First-principles data

[PET-OMAD-S (machine-learned potential)] Sn2Si3Ge5 in No. 44: V/N = 23.8 Å³ per atom
[PBEsol] Co2Cu2Al in No. 44: V/N = 11.4 Å³ per atom
[PBE] Cd2TeSe in No. 115: V/N = 32.9 Å³ per atom
[PET-OMat-S (machine-learned potential)] La3Sc in No. 44: V/N = 34.2 Å³ per atom